First-principles data

## WNaRb2F6 (Fm-3m)
r2SCAN+U results
calculated least direct gap: 3.67 eV
calculated band gap with spin-orbit coupling: 3.33 eV

## C4H6O3 (P21/c)
r2SCAN+rVV10 results
formation energy: -0.51 eV per atom

## Ir5CoW2 (Amm2)
r2SCAN+SOC results
magnetic anisotropy constant: 1.70 MJ/m³
magnetic anisotropy energy: 1.2 meV per magnetic atom

## CdAg2GeS4 (Pna21)
r2SCAN results
shear modulus: 15.6 GPa
Young's modulus: 43.0 GPa
Poisson ratio: 0.38
density: 4.76 g/cm³
hydrostatic bulk modulus: 58.3 GPa
universal anisotropy index: 0.25
experiment: density = 4.827 g/cm³ (orthorhombic, Pna2_1, X-ray density)